Computed values

| Compound | System | Theory | Remark | Result |
|---|---|---|---|---|
| HCl/α-quartz SiO2(0001), geminal silanol density 9.7 nm⁻² | undissociated, 0.70 molecules/nm² | r²SCAN+rVV10 | - | adsorbate net charge from Bader analysis -0.02 e; adsorption-induced vacuum level shift 0.15 eV |
| amorphous Si3N4 with 4.3 F and 4.3 NH per nm², with adsorbed HF | undissociated, 0.86 molecules/nm² | r²SCAN+rVV10 | one small patch, and a learned potential made the glass; the surface is metastable, as it has a lower form | adsorbate net charge from Bader analysis -0.07 e; adsorption-induced vacuum level shift 0.38 eV |
| CH2C(O)CCHCHC adsorbed on Rh(211) | - | rev-vdW-DF2 | - | q_ads (Bader) -0.88 e; ΔWF on adsorption, 1.07 nm² per adsorbate -0.43 eV; highest harmonic wavenumber of the adsorbate 3058 cm⁻¹ |
| TaBr2(ads) on nitrogen-terminated ε-TaN(10-11) | - | rev-vdW-DF2 | - | q_ads (Bader) 0.41 e; ΔWF on adsorption, 1.12 nm² per adsorbate 0.48 eV; highest harmonic wavenumber of the adsorbate 244 cm⁻¹ |